First-principles data

| compound | space group | case | functional | density of states within about 0.4 eV of the Fermi energy [states/eV per atom] |
|---|---|---|---|---|
| intermetallic MoNi9Ga2 | P4/mmm, tetragonal | neutral Ni vacancy (site 1 of 4), periodic cell with 48 atoms | DFT-PBEsol | 0.744 |
| gold indium phosphide Au4InP10 | R3m, rhombohedral | neutral N at an interstitial site, periodic cell with 30 atoms | DFT-r2SCAN | 0.220 |